Relaxed structures from a DFT study of these cases:
- bulk monoclinic (P21/c) HfO2; clamped to the polar phase's lattice in its (001) plane, twofold axis a along the polar phase's long axis
- bulk fcc Pt; stress-free
- a shorted capacitor of monoclinic (P21/c) HfO2 (001) between Pt(110) electrodes; 8 cation planes thick, clamped to the polar phase's lattice, twofold axis a along the polar phase's long axis, fcc Pt strained to fit the film, abrupt single-domain model

They can include metastable forms, forms that only their symmetry keeps from distorting, and reference structures, such as a clean host or a free molecule. Many lattices were held, and may come from another functional. Learned potentials proposed many of the starting structures, and made any amorphous part.

A periodic stack of film and electrode (48 Hf, 96 O and 56 Pt atoms), relaxed in r2SCAN+rVV10 with its third lattice vector free:
200
Lattice="5.2214 0 0 0 15.0354 0 2.1303 0.2783 32.6717" pbc="T T T"
Hf 2.688 7.227 0.102
Hf 2.704 12.257 0.234
O 1.537 3.734 0.4
O 1.584 8.848 0.438
O 1.713 13.933 0.403
O 3.863 5.72 0.996
O 3.877 0.632 1.096
O 3.846 10.619 1.067
O 1.175 1.162 1.295
O 1.136 11.158 1.279
O 1.178 6.125 1.368
O 3.582 3.022 1.775
O 3.359 7.934 2.042
Hf 2.334 4.579 2.239
O 3.299 12.895 2.169
Hf 2.301 9.648 2.316
Hf 2.302 14.702 2.293
Hf 4.935 1.791 2.663
Hf 4.921 6.799 2.712
Hf 4.926 11.82 2.722
O 0.708 13.56 2.94
O 0.871 3.45 3.019
O 0.74 8.524 2.977
O 3.798 5.246 3.644
O 3.803 0.262 3.689
O 3.789 10.263 3.698
O 1.288 0.77 3.901
O 1.28 5.767 3.908
O 1.28 10.793 3.891
O 4.251 2.557 4.559
O 4.336 7.494 4.66
O 4.379 12.492 4.689
Hf 5.379 4.236 4.876
Hf 5.363 9.243 4.895
Hf 5.367 14.262 4.881
Hf 2.758 1.39 5.303
Hf 2.746 6.388 5.297
Hf 2.757 11.415 5.306
O 1.732 8.138 5.537
O 1.755 13.169 5.515
O 1.675 3.094 5.59
O 3.886 4.851 6.278
O 3.89 9.86 6.295
O 3.893 14.884 6.287
O 1.175 0.367 6.493
O 1.177 5.379 6.494
O 1.179 10.394 6.482
O 3.371 2.108 7.234
O 3.329 12.11 7.249
O 3.327 7.093 7.257
Hf 2.313 3.838 7.483
Hf 2.316 8.845 7.478
Hf 2.318 13.862 7.471
Hf 4.933 0.985 7.905
Hf 4.925 5.998 7.897
Hf 4.925 11.009 7.893
O 0.718 7.748 8.12
O 0.725 12.759 8.112
O 0.746 2.719 8.153
O 3.796 4.451 8.889
O 3.789 9.461 8.886
O 3.788 14.48 8.882
O 1.285 4.984 9.082
O 1.279 9.995 9.08
O 1.286 15.001 9.087
O 4.356 6.698 9.849
O 4.329 11.726 9.816
O 4.349 1.687 9.857
Hf 5.37 3.437 10.075
Hf 5.371 8.448 10.072
Hf 5.363 13.461 10.064
Hf 2.756 0.583 10.497
Hf 2.758 5.601 10.491
Hf 2.761 10.607 10.485
O 1.745 2.335 10.719
O 1.746 7.352 10.712
O 1.703 12.337 10.734
O 3.895 4.052 11.486
O 3.897 9.066 11.475
O 3.899 14.078 11.476
O 1.184 4.586 11.673
O 1.188 9.594 11.691
O 1.181 14.597 11.682
O 3.342 6.308 12.432
O 3.399 11.351 12.378
O 3.319 1.277 12.453
Hf 2.317 3.03 12.662
Hf 2.327 8.057 12.672
Hf 2.315 13.055 12.666
Hf 4.928 0.183 13.088
Hf 4.932 5.202 13.075
Hf 4.915 10.209 13.093
O 5.915 1.953 13.28
O 5.959 6.952 13.31
O 6.044 11.888 13.411
O 3.792 3.653 14.078
O 3.792 8.679 14.061
O 3.784 13.676 14.068
O 1.284 4.183 14.271
O 1.274 9.2 14.326
O 1.269 14.184 14.281
O 4.363 0.886 15.028
O 4.332 5.921 14.992
O 4.2 10.995 14.95
Hf 5.367 2.626 15.247
Hf 5.371 7.648 15.257
Hf 5.358 12.655 15.306
Hf 2.771 4.797 15.653
Hf 2.737 9.868 15.731
Hf 2.77 14.779 15.677
O 1.772 1.55 15.8
O 1.711 6.511 15.926
O 1.489 11.424 16.195
O 3.891 8.319 16.602
O 3.934 3.287 16.69
O 3.896 13.284 16.674
O 1.223 3.827 16.902
O 1.194 13.813 16.875
O 1.205 8.725 16.973
O 3.483 5.595 17.533
O 3.357 0.513 17.566
O 3.533 10.712 17.571
Hf 2.365 2.189 17.735
Hf 2.378 7.216 17.867
Hf 2.23 12.287 18.104
Hf 4.989 4.501 18.24
Hf 4.91 9.482 18.199
Hf 4.951 14.43 18.269
O 5.921 1.253 18.399
O 6.053 6.192 18.639
O 6.305 10.749 18.949
O 3.602 8.213 19.125
O 3.666 13.172 19.242
O 6.307 13.442 19.371
Pt 6.081 2.616 20.035
Pt 3.5 2.819 20.059
Pt 6.258 9.38 20.641
Pt 6.299 5.27 20.655
Pt 3.675 5.377 20.785
Pt 3.631 9.397 20.814
Pt 3.592 13.391 21.335
Pt 4.824 0.703 21.415
Pt 6.206 13.423 21.427
Pt 2.241 0.743 21.624
Pt 2.315 7.368 22.046
Pt 4.951 7.365 22.022
Pt 2.309 11.218 22.3
Pt 4.916 11.197 22.288
Pt 4.895 3.536 22.373
Pt 2.265 3.564 22.377
Pt 3.588 5.602 23.736
Pt 6.198 5.623 23.69
Pt 3.61 9.156 23.695
Pt 6.222 9.192 23.655
Pt 6.167 1.704 23.841
Pt 3.56 1.717 23.852
Pt 3.593 13.022 23.878
Pt 6.202 12.981 23.949
Pt 2.248 3.794 25.312
Pt 4.862 3.765 25.303
Pt 2.277 7.376 25.323
Pt 4.895 7.353 25.319
Pt 4.921 10.935 25.332
Pt 2.307 10.963 25.341
Pt 2.282 14.886 25.325
Pt 4.886 14.877 25.322
Pt 6.19 1.748 26.696
Pt 3.578 1.707 26.765
Pt 3.612 13.009 26.794
Pt 6.226 13.022 26.804
Pt 3.563 5.573 26.949
Pt 3.587 9.125 26.907
Pt 6.173 5.54 26.987
Pt 6.198 9.102 26.953
Pt 4.869 3.511 28.341
Pt 2.279 11.189 28.273
Pt 4.91 11.156 28.261
Pt 2.262 3.53 28.354
Pt 2.228 7.362 28.624
Pt 4.864 7.358 28.599
Pt 4.944 13.981 29.029
Pt 6.198 1.304 29.216
Pt 2.361 14.025 29.22
Pt 3.592 1.337 29.307
Pt 3.547 5.328 29.83
Pt 3.502 9.348 29.86
Pt 6.143 5.346 30.004
Pt 6.098 9.456 29.991
Pt 3.701 11.906 30.582
Pt 6.344 12.108 30.607
O 6.109 1.278 31.272
O 3.528 1.555 31.4
O 3.587 6.514 31.517
O 6.112 3.974 31.692
O 6.362 8.534 32.002
O 6.5 13.471 32.242
Hf 2.248 0.293 32.372
Hf 2.287 5.238 32.443
Hf 2.21 10.22 32.401
Hf 4.967 2.435 32.539

A periodic stack of film and electrode (48 Hf, 96 O and 56 Pt atoms), relaxed in r2SCAN+rVV10 with its third lattice vector free:
200
Lattice="5.2214 0 0 0 15.0354 0 0.873 2.0899 31.7789" pbc="T T T"
O 3.316 1.136 0.584
O 0.697 1.825 0.593
O 3.291 6.155 0.557
O 0.679 6.834 0.554
O 3.306 11.16 0.596
O 0.704 11.849 0.585
O 3.959 3.756 1.224
O 1.357 4.182 1.226
O 3.965 8.806 1.229
O 1.346 9.23 1.226
O 3.972 13.782 1.181
O 1.361 14.239 1.179
Hf 0.177 2.796 2.478
Hf 2.78 5.174 2.458
Hf 0.168 7.814 2.459
Hf 2.787 10.188 2.48
Hf 0.17 12.829 2.453
Hf 2.781 15.191 2.453
O 4.541 1.089 3.111
O 1.935 1.857 3.123
O 4.548 6.101 3.1
O 1.936 6.886 3.101
O 4.544 11.129 3.126
O 1.93 11.895 3.113
O 3.846 3.775 3.71
O 1.239 4.202 3.71
O 3.85 8.783 3.714
O 1.235 9.212 3.713
O 3.84 13.797 3.697
O 1.23 14.223 3.696
Hf 2.438 2.829 4.986
Hf 5.046 5.14 4.983
Hf 2.434 7.846 4.986
Hf 5.047 10.156 4.99
Hf 2.432 12.857 4.982
Hf 5.043 15.163 4.981
O 3.28 1.096 5.62
O 0.664 1.864 5.61
O 3.277 6.11 5.61
O 0.666 6.876 5.613
O 3.275 11.122 5.616
O 0.67 11.887 5.623
O 3.977 3.773 6.227
O 1.366 4.201 6.224
O 3.975 8.785 6.23
O 1.366 9.214 6.233
O 3.976 13.791 6.227
O 1.365 14.227 6.226
Hf 5.391 2.816 7.493
Hf 2.779 5.149 7.492
Hf 5.391 7.839 7.496
Hf 2.781 10.167 7.5
Hf 5.394 12.849 7.501
Hf 2.784 15.168 7.5
O 4.552 1.086 8.125
O 1.944 1.868 8.114
O 4.55 6.107 8.12
O 1.938 6.881 8.125
O 4.553 11.116 8.125
O 1.94 11.895 8.13
O 3.848 3.77 8.736
O 1.24 4.2 8.731
O 3.851 8.784 8.742
O 1.237 9.217 8.748
O 3.852 13.787 8.75
O 1.242 14.229 8.749
Hf 2.435 2.811 10
Hf 5.048 5.142 9.994
Hf 2.433 7.847 10.003
Hf 5.041 10.17 10.015
Hf 2.425 12.854 10.022
Hf 5.034 15.159 10.02
O 3.256 1.067 10.61
O 0.644 1.881 10.598
O 3.271 6.102 10.613
O 0.663 6.882 10.63
O 3.253 11.099 10.613
O 0.646 11.912 10.62
O 3.977 3.766 11.247
O 1.361 4.205 11.237
O 3.969 8.774 11.259
O 1.362 9.219 11.266
O 3.959 13.779 11.278
O 1.348 14.234 11.277
Hf 5.402 2.798 12.493
Hf 2.784 5.154 12.475
Hf 5.4 7.838 12.503
Hf 2.79 10.176 12.517
Hf 5.399 12.853 12.542
Hf 2.788 15.165 12.537
O 2.004 1.94 13.016
O 4.612 11.043 13.035
O 4.598 1.035 13.05
O 4.575 6.077 13.085
O 1.97 6.904 13.11
O 1.985 11.943 13.069
O 3.868 3.765 13.761
O 1.267 4.235 13.75
O 3.877 8.746 13.788
O 1.265 9.219 13.791
O 3.869 13.769 13.808
O 1.259 14.255 13.806
Hf 2.418 2.838 14.954
Hf 5.027 5.131 14.958
Hf 2.421 7.834 15.003
Hf 5.037 10.167 14.974
Hf 2.394 12.854 15.046
Hf 5.005 15.178 15.036
O 0.557 2.019 15.303
O 3.179 10.991 15.344
O 0.515 12.008 15.37
O 3.125 16.034 15.354
O 3.225 6.044 15.527
O 0.573 6.941 15.479
O 3.901 3.762 16.322
O 1.28 4.274 16.316
O 3.878 8.748 16.345
O 3.908 13.725 16.327
O 1.299 14.315 16.322
O 1.287 9.249 16.353
Hf 5.388 2.69 17.292
Hf 2.778 10.327 17.33
Hf 5.357 7.759 17.37
O 2.09 12.158 17.407
Hf 5.43 12.82 17.425
Hf 2.821 15.236 17.407
O 4.71 15.887 17.385
Hf 2.79 5.161 17.467
O 2.082 2.068 17.672
O 2 6.979 17.695
O 4.692 10.957 17.701
O 4.59 5.973 17.952
Pt 2.064 3.354 19.413
Pt 4.874 9.747 19.487
Pt 1.849 7.396 19.743
Pt 1.914 14.13 19.698
Pt 4.529 14.052 19.683
Pt 4.65 3.134 19.786
Pt 4.441 7.036 19.888
Pt 2.22 10.14 19.915
Pt 3.265 16.16 20.902
Pt 0.631 12.076 20.967
Pt 0.663 16.126 20.962
Pt 0.705 5.038 21.1
Pt 3.259 12.219 21.144
Pt 3.284 4.981 21.162
Pt 0.641 8.607 21.723
Pt 3.291 8.551 21.748
Pt 1.956 2.95 22.521
Pt 4.571 2.893 22.603
Pt 4.638 14.17 22.555
Pt 2.018 14.289 22.562
Pt 1.974 10.598 22.943
Pt 4.582 6.531 23.002
Pt 1.966 6.556 22.999
Pt 4.586 10.602 22.983
Pt 0.681 16.081 24.112
Pt 3.286 16.1 24.127
Pt 3.272 4.584 24.341
Pt 5.888 4.591 24.323
Pt 0.678 12.556 24.316
Pt 3.285 12.554 24.303
Pt 0.676 8.588 24.493
Pt 3.287 8.581 24.517
Pt 4.573 2.764 25.829
Pt 1.987 14.373 25.823
Pt 4.595 14.366 25.843
Pt 1.956 2.791 25.854
Pt 4.575 6.435 25.938
Pt 1.962 6.455 25.929
Pt 1.983 10.74 25.925
Pt 4.592 10.698 25.927
Pt 3.288 8.579 27.226
Pt 5.898 8.587 27.22
Pt 3.288 16.081 27.455
Pt 5.895 16.097 27.455
Pt 3.27 4.528 27.569
Pt 5.889 4.515 27.554
Pt 3.29 12.641 27.559
Pt 5.895 12.634 27.551
Pt 1.992 6.711 28.635
Pt 4.602 6.653 28.648
Pt 4.597 10.478 28.628
Pt 1.984 10.482 28.659
Pt 4.581 2.779 29.145
Pt 1.99 2.78 29.174
Pt 1.994 14.377 29.15
Pt 4.62 14.359 29.178
O 1.941 16.07 30.425
O 4.555 16.122 30.428
O 4.616 6.017 30.544
O 2.014 11.167 30.54
O 2.009 6.169 30.555
O 4.632 10.976 30.559
Hf 5.912 2.19 31.74
Hf 3.303 4.988 31.719
Hf 5.912 12.179 31.72
Hf 3.305 14.976 31.741
Hf 5.911 7.137 31.773
Hf 3.298 10.03 31.773
